DFT results

- alpha-Al$_2$O$_3$ (space group R$\bar{3}$c), sodium at an interstitial site ($\mathrm{Na_{i}}$): r2SCAN with HSE06 band edges (remark: a lower state may be missing; a further charge may be stable) highest stable charge q 1 e, lowest stable charge state 0.00 e
- InGaZnO$_4$ (space group P2/m), zinc-zinc pair ($\mathrm{Zn_{Ga}}$–$\mathrm{Zn_{Ga}}$), with its cations ordered, in its lowest form at each charge: hybrid DFT (HSE06) (remark: its two charges lie on unlike sites or axes; not checked against measurements) transition level ε(0/-) measured from the VBM 0.76 eV, d(E$_T$ − E$_V$)/dp, 0/-1 level -12 meV/GPa, shift per unit pressure of the (0/-1) trap depth measured from the conduction band edge, E$_C$ − E$_T$ 35 meV/GPa
- adsorbate-free m-HfO$_2$($\bar{1}$11), ligand transfer O* + BF3 → O-BF2* + F*, which hands F to a top Hf atom (originally bonded to 6 O), 1.31 nm² cell: ωB97M-V//r2SCAN+rVV10 (remark: not checked against measurements; the ligand ends on another atom) reaction energy ΔE = E(product) − E(separated reactants), most favorable site found -2.42 eV
- AlH(acac)* → AlH* + acac* on CoAl(110) (Al/Co termination), acac: acetylacetonate: optB88-vdW//rev-vdW-DF2 (remark: the same calculation in rev-vdW-DF2 missed its lab check; a much lower path may exist; an earlier saddle may be higher) intrinsic activation energy of the surface step, from the adsorbed reactant 1.98 eV
- cyclo[C(C(C)(CH$_3$))CHCHC(CH$_2$)CHCH](ads) → cyclo[C(C(C)(CH$_3$))CHCHC(CH)CHCH](ads) + H(ads) on Ru(10$\bar{1}$1): rev-vdW-DF2 (remark: not checked against measurements) ΔE of reaction with adsorbates at infinite separation -0.08 eV
- OH-terminated amorphous SiO$_2$ (4.1 OH nm⁻²), band of the O-H stretch of hydrogen-bonded OH bonded to Si (the higher in wavenumber of 2 such; one mode per cell) at the reacting site before the step O-SiHCl2* + H2O → O-SiHCl(OH)* + HCl (earlier: SiHCl3 binds at O-H and loses Cl as HCl), 1.5 nm² cell: DFT (PBEsol) (remark: such values missed their lab check in r2SCAN+rVV10; one small patch, and a learned potential made the glass) harmonic frequency 3306 cm^-1
- amorphous indium gallium zinc oxide (In:Ga:Zn = 3:2:1 in atomic ratio) with interstitial oxygen, at a site where it rests at charge 0 as a peroxide ion, with O bonded to Zn at 2.10 Å, In at 2.13 Å, In at 2.37 Å, and O bonded to Ga at 2.08 Å, In at 2.27 Å, In at 2.58 Å, Fermi level at the conduction band minimum, against ½O2: hybrid DFT (HSE06) (remark: a learned potential made the glass; not checked against measurements, and a related check on crystals missed; a single hole may be bound too weakly; one site in one model) energy of formation for charge state -1 0.85 eV
- gas-phase reaction GaEt3(NH2Me) → GaEt3 + MeNH2: r2SCAN-D4//PBE0-D3(BJ) (remark: this method missed its lab check) bond dissociation enthalpy, ΔH_298 81.9 kJ/mol
- the reaction CCHCHCHC* → CHCHC* + CHC* on Al-terminated Al3Ti(110): harmonic transition-state theory on RPBE//rev-vdW-DF2 200 °C forward rate constant, log10(k/s⁻¹) 0.2, 300 °C forward rate constant, log10(k/s⁻¹) 2.5, 400 °C forward rate constant, log10(k/s⁻¹) 4.1, log10 of the reverse rate constant in s⁻¹ at 300 °C, per site at unit coverages 6.2
- isolated Co adatom on Mo(110) under 3% biaxial tensile strain: r2SCAN+rVV10 (remark: functionals disagree on its spin) nearest-neighbour distance to Mo at the saddle point for the most facile hop 2.38 angstrom, h$_{TS}$ of the easiest hop (zero at the clean surface's outermost atom) 1.85 angstrom, Bader charge at the saddle point of the lowest-barrier hop -0.22 e, absolute value of the Hirshfeld-projected spin moment on the adatom, easiest-hop TS 1.99 Bohr magnetons
- an adlayer of atomic Cl on Ir(111), 1.03 nm² cell: rev-vdW-DF2 work function at a coverage of 4.8 per nm² 5.27 eV, adsorbate Bader charge, averaged over the adlayer, at 4.8 adsorbates/nm² -0.34 e, work function at a coverage of 6.8 per nm² 5.58 eV, adsorbate Bader charge, averaged over the adlayer, at 6.8 adsorbates/nm² -0.33 e, work function at a coverage of 7.8 per nm² 6.01 eV, adsorbate Bader charge, averaged over the adlayer, at 7.8 adsorbates/nm² -0.32 e
- a-Al$_2$SiO$_5$, reaction Si-O + H2O → Si-OH + H-O of one molecule with one Si-O bond, at one 1.57 Å bond picked for a low transition state, with the attacked Si bonded to 4 O, and the leaving O to 1 Si and 1 Al at an angle of 147° to the bond, at the transition state: r2SCAN+rVV10 (remark: a learned potential made the glass; other bonds change too; the attacked bond doesn't fully break) imaginary normal-mode frequency with the remainder of the glass matrix immobilized 339 cm^-1, leaving-group distance d(Si–O_lg) at the attacked Si 1.67 angstrom, r(Si_attacked–O_molecule) 2.49 angstrom, distance d(O–H) between the molecule's O and the H being transferred 2.05 angstrom, distance of the transferred hydrogen atom from the leaving oxygen atom 0.99 angstrom
- AlN(0001) with three OH and one H$_2$O per four outermost Al atoms, one on each, Cl atom (bonded to Hf; accepting 3 H bonds from O; one of 4 alike) of intact adsorbed HfCl4, coverage 1.00 per nm²: HSE06 ΔSCF on r2SCAN+rVV10 geometries (remark: its lab check passed, but had no case like this; the slab has an unscreened polarization field; the surface is metastable, as it has a lower form; the slab's own field lowers the top's lines by roughly 0.55 eV against the substrate's; at best metastable, as a reacted form is lower; a bond of the surface opens) Cl 2p3/2 BE (vs. E$_{vac}$ of the adsorbate-free surface, one-point calibration to experiment) 202.49 eV
- the gas-phase dissociative electron attachment e⁻ + TiCp(NH2)2 → TiCp(NH2) + NH2⁻: B2GP-PLYP-D3(BJ)//ωB97X-D3(BJ) (remark: not checked against measurements) thermochemical onset at 0 K 3.25 eV
- SiH$_2$Cl$_2$* → SiH$_2$Cl* + Cl* on Si-terminated C54-TiSi$_2$(111) (8.8 preadsorbed Si/nm²), 1.36 nm² cell: harmonic transition-state theory on rev-vdW-DF2 (remark: this method missed its lab check on clean surfaces' barriers) 200 °C forward rate constant, log10(k/s⁻¹) 3.6, 300 °C forward rate constant, log10(k/s⁻¹) 5.1, 400 °C forward rate constant, log10(k/s⁻¹) 6.1, log10 of the reverse rate constant in s⁻¹ at 300 °C, per site at unit coverages 1.6, log10 γ at 300 °C, γ = reaction probability per gas-surface collision -7.7
- F at the asymmetric 104° grain boundary (2 -3 5)/(-1 0 -1) in MnP-type NiSi, lowest arrangement found, 3.16 solute atoms per nm²: RPBE (remark: not checked against measurements; the solute changed the boundary's structure; may depend on the cell's size) segregation energy averaged over the solute atoms (from the most favourable site in bulk NiSi, negative for binding) -3.08 eV